DFT results

We ran AM05+SOC on CoLaSi<sub>2</sub> (space group Cmcm, #63) and found that its density of states within about 0.2 eV of the Fermi level is 0.608 states/eV per atom, its largest spin moment on one atom is 0.398 μB and its largest orbital moment on one atom, in size is 0.023 μB. We ran r2SCAN+rVV10 on TaZrAs<sub>2</sub> (space group P-6m2, #187) and found that its density of states within about 0.2 eV of the Fermi level is 0.487 states/eV per atom. When Nb<sub>2</sub>Ti (space group I4/mmm, #139) is calculated with AM05, the density of states within about 0.2 eV of the Fermi level is 1.787 states/eV per atom and the mean Fermi velocity is 3.278 10⁵ m/s. We ran HISS on Sc<sub>2</sub>Te (space group I4/mmm, #139) and found that its density of states within about 0.2 eV of the Fermi level is 0.740 states/eV per atom. When NaSrBa<sub>2</sub> (space group Pmmm, #47) (cell parameters taken from Ba<sub>2</sub>SrCa) is calculated with DFT (LDA), the density of states within about 0.2 eV of the Fermi level is 1.157 states/eV per atom and the mean Fermi velocity is 2.884 10⁵ m/s. When SiSn (space group R-3m, #166) is calculated with DFT-HSE06, the density of states within about 0.2 eV of the Fermi level is 0.111 states/eV per atom. When PtLaAg (space group P4/nmm, #129) (cell parameters taken from MgLaPt) is calculated with HSEsol+SOC, the density of states within about 0.2 eV of the Fermi level is 0.378 states/eV per atom. When VBa<sub>2</sub>O<sub>4</sub> (space group I4/mmm, #139) is calculated with DFT-PBEsol, the density of states within about 0.2 eV of the Fermi level is 0.393 states/eV per atom, the spin polarisation near the Fermi level is 82.85 %, the shear modulus (Hill average) is 55.97 GPa, the Young's modulus (Hill average) is 144.7 GPa, the elastic constant C11 is 209.0 GPa and the elastic constant C12 is 86.22 GPa.